DFT results

Crystal & System & Method & e²qQ/h of ²⁷Al [MHz] & ∫(ρ↑ − ρ↓) dV over the atom's Voronoi cell [electrons] \\
\hline
2H-aluminium nitride & complex formed by a Si-on-Al substitution and a Zn-on-Al substitution, charge +1, spin 1/2, about C1 symmetry, nucleus: Al with 4 N at 1.86 to 1.92 Å, 1.9 Å from the atom with the most spin & PBEsol on HSE06 geometries & -4.10 & 0.001 \\